Simulation summary

r2SCAN + SOC predicts that electrons in Cd4ZnTe5 (space group R3m) has a S (300 K, doping 1e+18 cm⁻³) of -204 uV/K, a S (300 K, doping 1e+19 cm⁻³) of -68 uV/K and a S (300 K, doping 1e+20 cm⁻³) of -19 uV/K.
HSE06 + SOC predicts that free holes in HgGa$_2$Se$_2$ (space group R$\bar{3}$m) has a S (300 K, doping 1e+18 cm⁻³) of 468 uV/K, a S (300 K, doping 1e+19 cm⁻³) of 273 uV/K, a S (300 K, doping 1e+20 cm⁻³) of 105 uV/K and a S (300 K, doping 1e+21 cm⁻³) of 50 uV/K.
HSE06 + SOC gives free holes in GaNbO$_4$ (space group C2/m) a S (300 K, doping 1e+18 cm⁻³) of 745 uV/K, a S (300 K, doping 1e+19 cm⁻³) of 547 uV/K, a S (300 K, doping 1e+20 cm⁻³) of 348 uV/K and a S (300 K, doping 1e+21 cm⁻³) of 151 uV/K.
r2SCAN + SOC predicts that free holes in CaAgScF$_6$ (space group P4$_2$nm) (remark: The holes are so heavy that they may hop rather than move in bands, which the calculation assumes) has a S (300 K, doping 1e+18 cm⁻³) of 815 uV/K, a S (300 K, doping 1e+19 cm⁻³) of 616 uV/K, a S (300 K, doping 1e+20 cm⁻³) of 417 uV/K and a S (300 K, doping 1e+21 cm⁻³) of 213 uV/K.
r2SCAN + SOC gives electrons in La2MgPdO6 (space group P21/c) a S (300 K, doping 1e+18 cm⁻³) of -661 uV/K, a S (300 K, doping 1e+19 cm⁻³) of -463 uV/K, a S (300 K, doping 1e+20 cm⁻³) of -270 uV/K and a S (300 K, doping 1e+21 cm⁻³) of -105 uV/K.
HSE06 + SOC gives holes in alpha-V2O5 (space group Pmmn) a S (300 K, doping 1e+18 cm⁻³) of 694 uV/K, a S (300 K, doping 1e+19 cm⁻³) of 496 uV/K, a S (300 K, doping 1e+20 cm⁻³) of 300 uV/K and a S (300 K, doping 1e+21 cm⁻³) of 124 uV/K.
HSE06 + SOC gives free holes in Ba$_2$MgH$_6$ (space group P$\bar{3}$m1) a S (300 K, doping 1e+18 cm⁻³) of 659 uV/K, a S (300 K, doping 1e+19 cm⁻³) of 461 uV/K, a S (300 K, doping 1e+20 cm⁻³) of 266 uV/K and a S (300 K, doping 1e+21 cm⁻³) of 84 uV/K.
HSE06 + SOC gives free holes in ZnInGeAs$_3$ (space group Cm) a S (300 K, doping 1e+18 cm⁻³) of 346 uV/K, a S (300 K, doping 1e+19 cm⁻³) of 177 uV/K, a S (300 K, doping 1e+20 cm⁻³) of 74 uV/K and a S (300 K, doping 1e+21 cm⁻³) of 31 uV/K.